formula  symmetry  system  method  remark  calculated energy gap [eV]  lab value
InYSTe  R3m, no. 160  -  M06  -  2.19  -
hawleyite (CdS)  -  -  HISS  -  2.57  band gap = 2.4 eV (sphalerite)
CdCu2SiS2Te2  Fmm2, no. 42  under an applied pressure of 2 GPa  HSE12s  -  1.25  -
ordered ZrS0.5SeTe0.5  Pm, no. 6  uniaxial strain ∥ [001]: +0.8%  rVV10  -  0.00  -
GaInSe3  Cc, no. 9  -  TPSS  -  1.04  -
ordered Sn0.9Si0.1  R3m, no. 160  (0001) plane strained biaxially by +1%  HSE06  -  0.00  -
ordered Hg0.2Cd0.8Se0.8Te0.2  Imm2, no. 44  -  PBEsol  doubtful: the gap is so narrow that the bands may be crossed or inverted  0.08  -
zinc-blende BN  -  [110]–[001] shear strain: +3%  GFN1-xTB (tight binding)  -  9.25  unstrained BN (cubic, F-43m): band gap = 6.5 eV (300 K)
ZrSrP2O8  P-3m1, no. 164  -  HSE06  -  5.51  -
GaZn2Nb  P4/mmm, no. 123  uniaxial strain ∥ [100]: -2.25%  LAK  -  0.00  -
AlYMgSi2  P3m1, no. 156  -  r2SCAN+SOC  -  0.00  -
ordered Nb0.5Ta0.5SiC2  P3m1, no. 156  [11-20] axis strained by -2.4%, remaining dimensions unchanged  r2SCAN+SOC  -  0.00  -
wurtzite GaN  P63mc, no. 186  uniaxial strain ∥ [11-20]: -1.2%  HSE06  -  3.23  unstrained GaN (hexagonal, P63mc): band gap = 3.45 eV
SrSbBiO6  P312, no. 149  uniaxial strain ∥ [11-20]: -1.5%  mBJ  -  3.29  -
Ti2WAl3  Cmmm  -  HSEsol+SOC  -  0.00  -
BAl3P3As  Pm, no. 6  -  HSE06  -  1.41  -